[r2SCAN (on a learned potential's structures, which DFT didn't relax again where its forces were small, with any size correction from that potential's own relaxations)] ZnAlF₅ in C2/c, ion: Zn, by: vacancy, directions: 1: migration barrier for Zn by vacancies = 0.39 eV